Simulation summary

formula; space group; system; functional; remark; result
hydroxylated alpha-Al2O3 (0001) carrying 15.3 × 10¹⁴ bridging OH/cm²; -; "band of the C-C stretch of CH2 bonded to C and Ru (mixed with the umbrella of CH3 bonded to C; scissor of CH2 bonded to C and Ru; the higher in wavenumber of 2 such; one mode per cell) at the reacting site after the step Ru(dmbd)(CO)3 → Ru(dmbd)(CO)2* + CO (dmbd = 2,3-dimethylbutadiene), 1.4 nm² cell"; r2SCAN+rVV10; "not checked against measurements; the product may have lower forms"; integrated IR absorption intensity per cell, polarised along the surface normal 0.0 km/mol
dissociation of adsorbed Si3H8 into adsorbed SiH3SiH2 and SiH3 on the Si-terminated NbSi2(10-12) surface precovered with 13.7 silicon atoms per nm²; -; 1.53 nm² cell; r2SCAN+rVV10//rev-vdW-DF2; "the same calculation in rev-vdW-DF2 missed its lab check on clean surfaces' barriers; the layer has a lower arrangement that the search missed; it binds differently on the clean surface; the clean surface's value is doubtful"; TS energy shift, covered minus clean surface, gas-referenced 1.87 eV
alpha-quartz silica; P3221; Sn(Si)-v(Si) complex, net spin 0 μB at charge -2 and 1 μB at charge -3; DD-r2SCAN; "the same atoms are lower as another defect; a lower electronic state was found; it has rearranged away from the named sites; one charge is never the lowest (negative U); an unsure charge correction; other motions may carry the capture; one vibration describes it poorly; from an extrapolated curve; such barriers missed their lab check, and real ones can be far lower"; Eb (Marcus), hole capture, q = -3 0.46 eV
zincblende GeSi; -; W(i) defect, an ordered alloy, charge +1, spin 1/2, about C3v symmetry, nucleus: Si with 4 Ge at 2.39 to 2.41 Å, 4.6 Å from the atom with the most spin, mean of 6 alike; HSE06; "sensitive to the k-mesh; the isotropic part lacks core polarization"; "²⁹Si A-tensor principal component of least magnitude 3.97 MHz; ²⁹Si A-tensor principal component of second-largest magnitude 4.27 MHz; largest-magnitude principal value of the ²⁹Si hyperfine tensor 4.95 MHz"